Calculated properties

HfNCl (space group R-3m)
functional: r2SCAN+D4
density: 7.35 g/cm³
energy above competing phases: -158 meV/atom

Cu4Pr3Ge4 (space group No. 71)
functional: r²SCAN
volume: 19.0 Å³/atom

Ni2CeSi2(112) (space group No. 139)
functional: r²SCAN
work function: 4.00 eV

PdCs2Cl2F2 (space group No. 65)
functional: HSE
computed band gap: 3.47 eV